With DFT (r2SCAN), we obtain for Ba on Hf's site next to Ca on Hf's site in monoclinic HfO2 (space group P21/c) (remark: the host may rearrange around Ba_Hf–Ca_Hf(0); the host may rearrange around Ba_Hf(0); the host may rearrange around Ca_Hf(0)) an E_bind (positive = bound) for Ba_{Hf}^0 + Ca_{Hf}^0 -> (Ba_{Hf}-Ca_{Hf})^0 of 1.70 eV.